Computed values

Sr8PtAu in C2/m
functional: GGA-PBEsol
heat of formation: -0.35 eV per atom

Cd2S2Te3Zn3 in #8
functional: PBEsol+D3
heat of formation: -0.42 eV per atom

WMoPt2 in Pmm2
functional: rSCAN
remark: doubtful: it includes the strain energy of another functional's geometry
heat of formation: -0.28 eV per atom

N6Nb3Ta2Ti in #156
functional: optPBE-vdW
heat of formation: -1.33 eV per atom

Ge3In2Na2O12Si in #1
functional: r²SCAN
heat of formation: -2.09 eV per atom

rubidium hexafluorobromate in #166
functional: GGA-PBEsol
heat of formation: -1.61 eV per atom

La4O2TeS3 in Cm
functional: r²SCAN
heat of formation: -2.84 eV per atom

CaSe3Sn2 in #71
functional: AM05
remark: doubtful: it includes the strain energy of another functional's geometry
heat of formation: -0.92 eV per atom